crystal  space group  case  method  remark  result
AgKH2  #160  -  GGA-PBEsol  -  lowest zone-center optical phonon frequency (negative if imaginary) -553.9 1/cm; ⟨ε_∞⟩ 6.661; long-wavelength index of refraction (isotropic average) 2.581
Cs2HgClBr3  #71  biaxial ε_∥ = +0.5%, (100) plane  GGA-PBEsol  without LO-TO splitting  highest phonon wavenumber at q = 0 (without LO–TO splitting) 189 1/cm